Computed values

CdGeLi2O4 [No. 31] was studied in GGA-PBE, where its magnetization M equals 0.00 Bohr magnetons per atom.

Br4Rb2Sn [No. 123] was studied in r2SCAN+rVV10, where its magnetization M equals 0.00 Bohr magnetons per atom.

BaHoMn2O6 [No. 123] was studied in r²SCAN (remark: 4f moments left out), where its magnetization M equals 0.70 Bohr magnetons per atom.

tin(IV) dichloride difluoride (SnCl2F2) [No. 64] was studied in r2SCAN+rVV10, where its magnetization M equals 0.00 Bohr magnetons per atom.

Within r2SCAN+rVV10, sodium tetraiodoindate (NaInI4) [No. 31] is found to have a magnetization M of 0.00 Bohr magnetons per atom.

Within GGA-PBE, InNb2HTe4 [R3m] is found to have a magnetization M of 0.00 Bohr magnetons per atom.

TiZn3Zr2 [No. 166] was studied in r²SCAN, where its magnetization M equals 0.36 Bohr magnetons per atom.

Within GGA-PBE, AgHPd3 [No. 221] is found to have a magnetization M of 0.00 Bohr magnetons per atom.

Within r2SCAN+rVV10, BIBO (BiB3O6) [No. 5] is found to have a magnetization M of 0.00 Bohr magnetons per atom.

Within r²SCAN, Be2Li3N5 [No. 7] is found to have a magnetization M of 0.00 Bohr magnetons per atom.

Within r²SCAN, GaLiZn [No. 194] is found to have a magnetization M of 0.00 Bohr magnetons per atom.

Within r²SCAN, lead pyroantimonate (Pb2Sb2O7) [No. 46] is found to have a magnetization M of 0.00 Bohr magnetons per atom.

Within r2SCAN+rVV10, Li2Na4O5Pb [No. 107] is found to have a magnetization M of 0.00 Bohr magnetons per atom.

Within r²SCAN, CsKHfCl6 [P63mc] is found to have a magnetization M of 0.00 Bohr magnetons per atom.

Hf2IrTc [No. 123] was studied in r²SCAN, where its magnetization M equals 0.00 Bohr magnetons per atom.

Within GGA-PBE, BaCa2PtAu3 [Imm2] is found to have a magnetization M of 0.00 Bohr magnetons per atom.

Within B3LYP, Nb5W [No. 65] is found to have a magnetization M of 0.00 Bohr magnetons per atom.

Within r²SCAN, BaAu4Cd2 [I4/mmm] is found to have a magnetization M of 0.00 Bohr magnetons per atom.

Within r2SCAN+rVV10, Ni2Te2Ti [No. 12] is found to have a magnetization M of 0.00 Bohr magnetons per atom.

Within r2SCAN+U, Ca2CoO6Pa [No. 148] is found to have a magnetization M of 0.00 Bohr magnetons per atom.

Within r²SCAN, Li2MgPb [No. 216] is found to have a magnetization M of 0.00 Bohr magnetons per atom.

Within r2SCAN+rVV10, BaPRb [No. 129] is found to have a magnetization M of 0.00 Bohr magnetons per atom.

CsCl-type YTl [Pm-3m] was studied in r²SCAN, where its magnetization M equals 0.00 Bohr magnetons per atom.

Cs2F6InY [No. 225] was studied in r²SCAN, where its magnetization M equals 0.00 Bohr magnetons per atom.